First-principles data

According to DFT (r2SCAN), boron in an interstitial position in alpha-quartz SiO2 (charge +3, C2 symmetry, local vibrational mode: the 3rd highest of 4, in a phonon gap) has a fraction of the mode's kinetic energy localized on the defect's B atom of 0.33, a highest single-atom kinetic energy fraction of the mode among 3 O neighbors at 1.51 Å from the defect B atom of 0.18, a mode kinetic energy fraction on O at 1.52 Å from the defect's B of 0.17, a proportion of the vibrational mode's kinetic energy carried by an O neighbour 1.51 Å away from the B of the defect (2nd greatest share of 3 such neighbours) of 0.06, a kinetic energy distribution (KED) fraction for the 3rd most contributing of 3 O atoms located 1.51 Å from the defect B of 0.06 and a squared amplitude of the normalized mass-weighted eigenvector on a Si atom close to the defect of 0.04.

According to DFT (r2SCAN), a carbon antisite on the silicon site complexed with a carbon interstitial in 4H-SiC (4H polytype, charge +1, Cs symmetry, local vibrational mode: the 6th highest of 7, mostly of atoms other than the defect's C and C, in a phonon gap) has a mode KE fraction on C at 1.52 Å from the defect C (maximum over 2 such atoms) of 0.20, a mode KE fraction on C at 1.48 Å from the defect C (maximum over 2 such atoms) of 0.18, a mode KE fraction on a C neighbor at 1.52 Å from the defect C (lower value of 2 such neighbors) of 0.16, a squared amplitude of the normalized mass-weighted eigenvector on a C atom close to the defect of 0.07 and a mode KE fraction on a C neighbor at 1.48 Å from the defect C (lower value of 2 such neighbors) of 0.04.

At the DFT (r2SCAN) level, N on Si's site next to interstitial O in diamond cubic Si [Fd-3m] (charge +1, Cs symmetry, local vibrational mode: the highest of 3, an asymmetric Si-O-Si stretch) shows a fraction of the mode's kinetic energy localized on the defect's O atom of 0.80, a fraction of the mode's kinetic energy on a Si atom 1.61 Å from the defect's O atom of 0.13, a fraction of the mode's kinetic energy on a Si atom 1.65 Å from the defect's O atom of 0.07 and an angular deviation from ⟨111⟩ of the motion of the oxygen atom in the defect of 3 degrees.

According to DFT (r2SCAN), a scandium-on-hafnium substitution complexed with hydrogen in an interstitial position in monoclinic HfO2 [P2_1/c] (charge 0, C1 symmetry, local vibrational mode: the 3rd highest of 3, a bend or wag of H across its bond to O) (remark: may lie within the host's longitudinal optical band) has a fraction of the mode's kinetic energy localized on the defect's H atom of 0.85 and a mode kinetic energy fraction on O at 0.98 Å from the defect's H of 0.06.

At the DFT (r2SCAN) level, a magnesium-on-silicon substitution complexed with a phosphorus-on-silicon substitution in beta-Si3N4 [P6_3/m] (charge -1, C1 symmetry, local vibrational mode: the 3rd highest of 4 found about its light atoms, in a phonon gap) (remark: further local modes may be missing) shows a mode kinetic energy fraction on N at 1.68 Å from the defect's P of 0.26, a mode kinetic energy fraction on N at 1.57 Å from the defect's P of 0.21, a fraction of the mode's kinetic energy localized on the defect's P atom of 0.14, a squared amplitude of the normalized mass-weighted eigenvector on a nearby Si atom (larger value of 2 such atoms) of 0.05, a mode kinetic energy fraction on N at 1.67 Å from the defect's P of 0.03 and a fractional contribution of a nearby silicon atom to the kinetic energy of the mode (lesser of 2 such contributions) of 0.02.